Sc3LaN4 (space group Cmmm), at the lattice parameters of YSc3N4; PBE (remark: doubtful); shear modulus (Hill average) 128.8 GPa; Young's modulus (Hill average) 325.1 GPa; Poisson's ratio (Hill average) 0.262; longitudinal speed of sound in a polycrystal 8.477 km/s; transverse speed of sound in a polycrystal 4.814 km/s; elastic Debye temperature 690.0 K
HfZr3O8 (space group Pm); PBEsol; hole mass (harmonic mean over directions) 2.272 m_e
iron platinum (FePt) (space group Imm2); PBE; density of states within about 0.2 eV of the Fermi level 0.720 states/eV per atom; spin polarisation near the Fermi level -48.44 %; largest spin moment on one atom 3.017 μB; vs experiment: FePt (chemically ordered): ordered moment = 2.8 μB (for Fe, neutron diffraction)
Ge2SiN4 (space group Pm); PBEsol; mean electron effective mass 0.33 m_e
ordered Y3Al0.5Ga0.5N4 (space group C2/m); SevenNet-l3i5 (machine-learned potential); bulk modulus 174 GPa
HNiO2 (space group Cmcm); PBEsol; calculated band gap 0.00 eV; vs experiment: HNiO2 (phase not stated): optical gap = 1.75 eV (approximate, n-type, charged electrode material, optical absorption)
Ag3NaI4 (space group P-43m); GFN1-xTB (tight binding); volume 36.9 Å³/atom
Mg6S5Se (space group P3m1); PBEsol; calculated band gap 2.65 eV
NiPtFe (space group P3m1), (11-20) plane strained biaxially by +1.6%, remaining dimensions unchanged; EAM (force field); energy relative to the unstrained cell 6.842 meV/atom; mean in-plane stress, positive in tension 5.472 GPa
manganese disulfide (MnS2), nanosheet; LDA (remark: not the ground state); work function 5.84 eV
Ba3CaH8 (space group Pm-3m); PET-MAD-S 1.6+D3(BJ) (machine-learned potential); bulk modulus 30 GPa
ZnCd5S6 (space group P3m1); PBE+D3; calculated band gap 1.25 eV
VMoC2 (space group P4/mmm), +2.25% biaxial strain in the (110) plane; PBE; strain normal to the (110) plane -0.983 %
palladium(II) selenide (PdSe) (space group P42/m), biaxially strained by -3% in the (001) plane; PBE; density of states within about 0.4 eV of the Fermi level 0.268 states/eV per atom; energy relative to the unstrained cell 15.87 meV/atom; mean in-plane stress, positive in tension -4.140 GPa
SnO2 (space group Pna21); PBE (remark: doubtful); lattice constant a 5.570 Å; lattice constant b 8.405 Å; lattice constant c 5.463 Å
ordered Sn0.5Ge0.5S0.5Se0.5 (space group Pm), biaxially strained by +3% in the (001) plane; HSE06@PBE; calculated band gap 1.48 eV
Ni8GdAs2P3 (space group Pmmn); PBE+U; net magnetic moment 0.51 μB/atom
LaTi2SbO6 (space group Cm), at 8 GPa; SCAN; density of states within about 0.2 eV of the Fermi level 0.122 states/eV per atom
potassium niobium oxide (KNbO3) (space group Amm2); PBEsol; lattice constant a 3.962 Å; lattice constant b 5.679 Å; lattice constant c 5.696 Å; density 4.665 g/cm³; mean distance to the nearest neighbour 2.077 Å; shortest distance from O to its first shell of neighbours 1.886 Å; vs experiment: a = 4.007 Å (perovskite, on the paper's own axes), density = 4.617 g/cm³ (orthorhombic)
Pb3Mg2S4Se (space group Imm2), biaxially strained by +3% in the (001) plane; rev-vdW-DF2; mean electron effective mass 0.23 m_e
WHf (space group P4/mmm); MACE-MPA-0 (machine-learned potential); volume 18.8 Å³/atom
AlSbSeTe2 (space group R3m); LDA (VWN) (remark: doubtful); density of states within about 0.2 eV of the Fermi level 0.036 states/eV per atom
cadmium(II) sulfide (CdS) (space group P63/mmc); AM05; energy relative to the wurtzite structure 162.9 meV/atom
Al2InYO6 (space group R32), at the lattice parameters of LaYAl2O6; HSE06@PBE; calculated smallest direct gap 3.705 eV